Calculated properties

crystal & symmetry & system & method & remark & surface energy [J/m2] \\
\hline
orthorhombic V$_4$Pd & Fmmm, #69 & (010) surface, 4.2 Å thick layer & DFT-HSE06 & doubtful: it includes the strain energy of another functional's geometry & 2.31 \\
hexagonal Y$_3$PdIn$_2$Al$_3$ & P$\bar{6}$2m, #189 & (10$\bar{1}$0) surface, 18.5 Å thick layer & DFT-PBEsol & - & 1.29 \\
tetragonal MnAlSi & P4/nmm, #129 & (100) surface, 9.5 Å thick layer & DFT-r2SCAN & doubtful: it includes the strain energy of another functional's geometry & 1.73 \\
NaInSi2O6 & C2/c & (001) surface, 5.1 Å film & vdW-DF2 & doubtful: it includes the strain energy of another functional's geometry & 1.39 \\
tetragonal Hf$_4$NiGe & I422, #97 & (100) surface, 12.9 Å thick layer & r2SCAN-L & doubtful: it includes the strain energy of another functional's geometry & 2.15 \\
L10 AuCu & - & (101) surface, 15.5 Å thick layer & DFT-r2SCAN & - & 1.11 \\
Pd2Au3CuSn6 & P-3m1 & (10-10) surface, 10.9 Å film & PET-OMat-S (machine-learned potential) & - & 0.57 \\
orthorhombic Mo$_2$CoB$_2$ & Immm, #71 & (100) surface, 6.3 Å thick layer & r2SCAN+rVV10 & - & 4.40 \\